First-principles data

Q: What does DFT-PBE give for Pt2Ga (Fm-3m)?
A: The magnetic moment is 0.0 μ_B/atom.

Task: estimate the DFT-r2SCAN result for LaRh2Ge2 (I4/mmm, no. 139).
Answer: magnetic moment 0.0 μ_B/atom

Q: What does DFT-r2SCAN give for LiMgBe3N3 (R-3m, no. 166)?
A: The magnetic moment is 0.0 μ_B/atom.

Q: What does r2SCAN+rVV10 give for Cd4TeS3 (P-43m, no. 215)?
A: The magnetic moment is 0.0 μ_B/atom.